Calculated properties

(101)-oriented α-cristobalite SiO$_2$ with a single-silanol surface concentration of 4.9 × 10¹⁴ cm⁻², C atom (bonded to H, 2 C and Mg; one of 8 alike) of intact adsorbed Mg(EtCp)2, areal coverage of 0.61 per square nanometer
functional: r²SCAN ΔSCF on r²SCAN+rVV10 geometries
remark: its lab check passed, but had no case like this
core-level C 1s binding energy (from the vacuum level of the adsorbate-free surface, calibrated to one measured line): 288.70 eV